Task: estimate the r²SCAN result for the (10-17) surface of La2NiAl6Si4 (R-3m) (no spin).
Answer: γ_surf 0.92 J/m^2

Task: estimate the r²SCANh result for Zn₁₆Se₁₅Cl (Cm, #8).
Answer: theoretical E_g 0.00 eV

Task: estimate the r²SCAN result for a (116)-oriented MgCu₂Ge₂ surface (I4/mmm, #139).
Answer: γ_surf 0.78 J/m^2

Task: estimate the r²SCAN result for Cu₉Au₅ (C2/m, #12).
Answer: formation energy per atom -0.04 eV atom⁻¹

Q: What does r²SCAN give for a neutral vacant platinum site in Rh₇Pt₃ (C2/m, #12) (Pt-rich limit)?
A: The defect formation energy is 1.60 eV.

Q: What does PBEsol give for Sr₅Sn₂Bi (I4/mcm, #140)?
A: The ρ is 5.05 g/cm^3, the energy above the lowest-energy combination of other phases is -3 meV atom⁻¹ and the Fermi-level density of states is 0.36 per eV per atom.

Q: What does r²SCAN give for TbRh3B2 (P6/mmm)?
A: The bulk modulus is 227 GPa.

Task: estimate the r²SCAN+rVV10 result for Mg₃Ga₂Se₆ (R3, #146).
Answer: G 17 GPa and tensile modulus 44 GPa

Task: estimate the r²SCAN result for low-temperature monoclinic BaBiO3 (P21/c).
Answer: formation energy per atom -2.00 eV atom⁻¹

Task: estimate the r²SCAN result for PbZn₂GeN₄ (Pmn2₁, #31).
Answer: formation energy per atom 0.03 eV atom⁻¹

Q: What does HSE06 give for VTe (P4/nmm, #129)?
A: The theoretical E_g is 0.43 eV.

Q: What does r²SCAN give for a (011)-oriented Gd₄C₂Cl₅ surface (Immm, #71)?
A: The work function is 3.59 eV.

Task: estimate the RPBE result for a (0001)-oriented Li₂BaZn surface (R3m, #160) (remark: relaxed again to a volume 9% larger than its try's).
Answer: RPBE adsorption energy of H -0.473 eV, *CO adsorption energy ΔE from RPBE -0.90 eV and RPBE adsorption energy difference ΔE_H − ΔE_CO 0.43 eV

Q: What does r²SCAN give for La₁₈Mn₈AlSb₃₆ (C2, #5) (remark: the magnetic order is undecided)?
A: The net magnetization is 0.14 μB/atom.

Task: estimate the HSE06 with spin-orbit coupling where it matters, at 300 K result for orthorhombic CaSnO₃.
Answer: density of states effective mass for electrons m_de with the HSE06 hybrid functional 0.39 m_e

Q: What does HSE06 give for LiScB₂O₅ (P1̄, #2)?
A: The theoretical E_g is 5.81 eV.

Task: estimate the r²SCAN result for FeGa₇Al₂₄N₃₂ (Cm, #8).
Answer: formation energy per atom -1.36 eV atom⁻¹

Q: What does LDA give for the (100) surface of Hf2Pd2Au (Cmcm)?
A: The γ_surf is 2.14 J/m^2.

Task: estimate the r²SCAN result for a boron interstitial defect in TiIrO₄ (Cmmm, #65).
Answer: B–host binding energy for a single guest atom 2.59 eV, ΔV_rel(B_i) 8.6 Å³ and Δμ_tot of the cell upon incorporation of a single B atom 2.47 Bohr magnetons

Q: What does r²SCAN give for the dilute limit of Te doping in Ti₂SiC (P6₃/mmc, #194)?
A: The C-site substitutional solution enthalpy of Te is 5.25 eV, the solution energy of Te on the C site at saturation is 5.97 eV and the ΔV per Te-for-C substitution is 23.0 Å³.

Q: What does r²SCAN give for a (100)-oriented Zr₅CrSb₂ surface (I4/mcm, #140)?
A: The adsorption energy of intact NH₃ (r²SCAN) is -1.01 eV.

Task: estimate the r²SCAN result for Na₂CdSnS₄ (I4̄, #82).
Answer: minimum swap energy ΔE_swap over pairs of unlike atoms 0.56 eV

Q: What does r²SCAN+rVV10 give for Cd₈Zn₃RhTe₁₂ (P1, #1)?
A: The bulk modulus is 46 GPa.

Task: estimate the r²SCAN result for a (100)-oriented Mg₉Cu₄ surface (I4/mmm, #139).
Answer: energy of fluorine adsorption with the regularized-restored SCAN (r²SCAN) functional -2.302 eV

Task: estimate the r²SCAN result for Sc₂₄CuZn₁₂N₁₂ (Amm2, #38) (nonmagnetic calculation).
Answer: ρ 4.75 g/cm^3, atomisation energy per atom 4.78 eV atom⁻¹ and Fermi-level density of states 0.467 per eV per atom

Q: What does HSE06, as a correction to r²SCAN+rVV10 give for a (011̄2)-oriented surface of alarsite (AlAsO₄)?
A: The HSE06 depth of the valence band maximum below the vacuum level is 9.45 eV and the HSE06 electron affinity is 3.13 eV.

Q: What does r²SCAN+rVV10 give for PtGa₃(NO₂)₄(NO₃)₁₆ (C2, #5) (remark: the magnetic order is undecided)?
A: The site magnetic moment (max.) is 1.60 Bohr magnetons, the magnetization is 0.04 T and the ferromagnetic stabilization energy relative to the lowest competing magnetic order is 0.0 meV per magnetic atom.

Task: estimate the r²SCAN+rVV10 result for CsCu2NbTe4 (Pna21).
Answer: ρ 5.65 g/cm^3, energy above the lowest-energy combination of other phases -15 meV atom⁻¹ and atomisation energy per atom 3.82 eV atom⁻¹

Q: What does HSE06 give for HgInAsSe (R3m, #160)?
A: The net magnetization is 0.00 μB/atom.

Task: estimate the r²SCAN+rVV10 result for a neutral vacant selenium site in Cs₃La₃HgCd₂Se₉ (Cmcm, #63) (Se-rich limit).
Answer: defect formation energy 1.98 eV

Q: What does r²SCAN+rVV10 give for In₂GeTe (R3̄m, #166)?
A: The bulk modulus is 28 GPa.

Task: estimate the r²SCAN result for ZrWSi (Pnma).
Answer: mean formation energy of a set of vacancies 2.81 eV